Cr3WSi8 [No. 21] by SevenNet-l3i5 (machine-learned potential) -> bulk modulus K 166 GPa
TiSi3C4 [P3m1] by PBEsol -> theoretical E_gap 0.99 eV
HfCu4Pt [No. 216] by r2SCAN -> softest optical mode frequency at q = 0 (negative if unstable) 103.3 cm⁻¹
TaW2Ti [Imm2] by EAM (force field) -> volume 16.8 Å³/atom